{"formula": "B33 HfPt", "sg": "Cmcm", "xc": "PBE", "bulk modulus B [GPa]": 176}
{"formula": "magnesium manganese nickel silicide MgMn₂Ni₃Si₃", "sg": "Pnma", "xc": "r²SCAN", "calculated density [g cm⁻³]": 5.69, "formation energy ΔE_cp relative to the most competing phases [meV atom⁻¹]": 42, "E_coh [eV per atom]": 4.47, "N(E_F) [per eV per atom]": 0.46}